RbNa2Au3BiSb (R3m, No. 160) was studied in DFT-PBEsol, where its transverse speed of sound in a polycrystal equals 1.344 km/s and its elastic Debye temperature equals 149.1 K.